When Ca3NiZn3 [C2/m, #12] is calculated with r2SCAN meta-GGA, the interband contribution to ε2 at 0.5 eV is 84, the interband contribution to ε2 at 0.75 eV is 42, the interband contribution to ε2 at 1 eV is 31, the interband contribution to ε2 at 1.25 eV is 22, the interband contribution to ε2 at 1.5 eV is 19 and the interband contribution to ε2 at 2 eV is 11.
We ran r2SCAN meta-GGA on YSc2Mg5 [I4/mmm, #139] and found that its interband contribution to ε2 at 3 eV is 8.0 and its interband contribution to ε2 at 5 eV is 6.9.
When MgTlP [R-3m, #166] is calculated with r2SCAN+rVV10, the interband contribution to ε2 at 3 eV is 33 and the interband contribution to ε2 at 5 eV is 8.7.
We ran r2SCAN meta-GGA on TiVW2 [Immm, #71] and found that its interband contribution to ε2 at 3 eV is 18 and its interband contribution to ε2 at 5 eV is 20.
We ran r2SCAN meta-GGA on Nb2FeB2 [Immm, #71] and found that its interband contribution to ε2 at 0.5 eV is 53, its interband contribution to ε2 at 0.75 eV is 43, its interband contribution to ε2 at 1 eV is 39, its interband contribution to ε2 at 1.25 eV is 33, its interband contribution to ε2 at 1.5 eV is 25 and its interband contribution to ε2 at 2 eV is 20.
When Mg5Hg3 [P63/mcm, #193] is calculated with r2SCAN meta-GGA, the interband contribution to ε2 at 3 eV is 6.4 and the interband contribution to ε2 at 5 eV is 1.6.
When AgSn2Sb2 [C2/m] is calculated with r2SCAN+rVV10, the interband contribution to ε2 at 3 eV is 15 and the interband contribution to ε2 at 5 eV is 5.2.
When CaCuZn [C2/m, #12] is calculated with r2SCAN meta-GGA, the interband contribution to ε2 at 0.5 eV is 76, the interband contribution to ε2 at 0.75 eV is 49, the interband contribution to ε2 at 1 eV is 30, the interband contribution to ε2 at 1.25 eV is 22, the interband contribution to ε2 at 1.5 eV is 21 and the interband contribution to ε2 at 2 eV is 16.
We ran r2SCAN meta-GGA on Li5Tl2 [R-3m, #166] and found that its interband contribution to ε2 at 3 eV is 10 and its interband contribution to ε2 at 5 eV is 2.7.
When Sc2SiSe [R-3m, #166] is calculated with r2SCAN meta-GGA, the interband contribution to ε2 at 3 eV is 9.9 and the interband contribution to ε2 at 5 eV is 7.8.
We ran r2SCAN meta-GGA on ScTi2Ni9 [P4/mmm, #123] and found that its interband contribution to ε2 at 0.5 eV is 7.5, its interband contribution to ε2 at 0.75 eV is 14, its interband contribution to ε2 at 1 eV is 23, its interband contribution to ε2 at 1.25 eV is 39, its interband contribution to ε2 at 1.5 eV is 43 and its interband contribution to ε2 at 2 eV is 48.
When Ta3Si2 [P4/mbm, #127] is calculated with r2SCAN meta-GGA, the interband contribution to ε2 at 3 eV is 14 and the interband contribution to ε2 at 5 eV is 12.
When Ti2PdPt [Cmmm, #65] is calculated with r2SCAN meta-GGA, the interband contribution to ε2 at 0.5 eV is 52, the interband contribution to ε2 at 0.75 eV is 38, the interband contribution to ε2 at 1 eV is 36, the interband contribution to ε2 at 1.25 eV is 33, the interband contribution to ε2 at 1.5 eV is 29 and the interband contribution to ε2 at 2 eV is 18.
When Ti2Te3Se [Pm, #6] is calculated with r2SCAN+rVV10, the interband contribution to ε2 at 3 eV is 12 and the interband contribution to ε2 at 5 eV is 5.7.
When YScCu2Ge2 [P-3m1] is calculated with r2SCAN meta-GGA, the interband contribution to ε2 at 3 eV is 9.5 and the interband contribution to ε2 at 5 eV is 10.
When Ca2Ni3 [Cmce, #64] is calculated with r2SCAN meta-GGA, the interband contribution to ε2 at 0.5 eV is 41, the interband contribution to ε2 at 0.75 eV is 44, the interband contribution to ε2 at 1 eV is 30, the interband contribution to ε2 at 1.25 eV is 20, the interband contribution to ε2 at 1.5 eV is 22 and the interband contribution to ε2 at 2 eV is 18.